Simulation summary

| crystal | system | theory | remark | quadrupole coupling C_Q of ¹⁷O [MHz] |
|---|---|---|---|---|
| amorphous InGaZnO4 (cooled at 3 K/ps) | O atom (bonded to 2 In and 1 Ga; to 2 In and 2 Ga without the defect; 3.84 Å from the defect) at interstitial H (charge -1; as a hydroxyl; nearest metals Ga at 2.4 Å, Ga at 2.4 Å, Zn at 2.5 Å, In at 3.1 Å and In at 3.2 Å) | LAK on r²SCAN geometries | such values missed their lab check; a learned potential made the glass; metals trap two of the electrons, and in HSE06 such forms are almost never as stable as charge +1; includes a lasting rearrangement of the glass | -4.27 |